Simulation summary

Q: What does r2SCAN give for NiAs-type nickel(II) telluride (P63/mmc)?
A: The total DOS at the Fermi energy is 0.568 states/eV per atom and the ⟨v_F⟩ is 5.044 10⁵ m/s.

Task: estimate the PBEsol result for HfNb2Mo3N6 (P-6m2) (P-6m2 configuration, 0% heteroatomic pairs).
Answer: V/N 10.3 Å^3/atom